DFT results

Task: estimate the rVV10 result for Li2H6S3O [Cm, monoclinic].
Answer: volume per atom 13.8 A^3/atom

Q: What does PBEsol on HSE06 bands+SOC give for Al2CS [P-4m2, tetragonal]?
A: The spherically averaged electron mobility μn (300 K) is 818.2 cm2/V·s, the basal-plane electron mobility at room temperature is 814.9 cm2/V·s, the 300 K electron mobility along the crystallographic c-axis is 824.7 cm2/V·s, the one-third of the trace of the hole mobility tensor at room temperature is 173.3 cm2/V·s, the μh (⊥ c, 300 K) is 115.3 cm2/V·s and the hole mobility μh along [001] at room temperature is 289.2 cm2/V·s.